DFT results

| formula | space group | system | functional | remark | result | experimental value |
|---|---|---|---|---|---|---|
| La3Ni3Al | Cmcm | - | r2SCAN+rVV10 | - | net magnetic moment μ 0.00 μ_B/atom | - |
| rhombohedral MgPdF₆ | #148 | - | PBE0 | - | calculated band gap 5.06 eV | - |
| CoCrTeO6 | P21212 | - | r2SCAN+U+rVV10 | - | cell volume per atom 12.3 Å^3/atom | - |
| thortveitite-type cadmium diarsenate(110) surface | #12 | - | r2SCAN meta-GGA | edges about 0.5 eV deeper on a face of like energy | semilocal EA 4.73 eV; ionization potential (semilocal DFT) 7.27 eV | - |
| monoclinic Ba₂Y₂O₅ | #12 | interstitial Cu | the study of a defect (r2SCAN, against HSE06's band edges) | - | energy of formation of the defect with the Fermi energy at the gap centre, in the growth limit that favours it 1.57 eV; midgap interstitial formation energy E_form relative to the elemental phase 1.57 eV | - |
| trigonal TiVI₆(101̄0) surface | #162 | - | r2SCAN meta-GGA | - | surface energy γ 0.03 J/m² | - |
| tetragonal Cd₂SnSiP₄ | #82 | - | the study of doping limits (r2SCAN, against HSE06's band edges) | - | depth of the n-type pinning level below the bottom of the conduction band 0.25 eV; E_pin(p-type) − E_VBM 0.31 eV | - |
| orthorhombic Sr₃PdSb₂ | #62 | - | r2SCAN meta-GGA | - | K_0 39 GPa | - |
| tetragonal ordered Fe₃Ge₀.₅Si₀.₅(111) surface | #123 | - | r2SCAN meta-GGA | - | surface energy γ 2.08 J/m² | - |
| zinc-blende aluminium arsenide | #216 | - | QSGW with the vertex | - | quasiparticle band gap from QSGW including vertex corrections 2.54 eV; smallest direct gap in vertex-corrected quasiparticle self-consistent GW 3.21 eV | band gap = 2.15 eV (zincblende, 300 K, indirect), smallest direct gap = 3.0 eV (298 K) |
| rhombohedral Ni₄Cu₃ | #166 | - | r2SCAN meta-GGA | - | cell volume per atom 10.9 Å^3/atom | - |
| In3AsSe6 | Pm | - | r2SCAN+rVV10 | - | formation energy -0.53 eV/atom | - |